Calculated properties

With r2SCAN with spin-orbit coupling, we obtain for Ge2As2Te5 (P-3m1, trigonal) an E_inv (r2SCAN, negative for inverted bands) of 0.21 eV.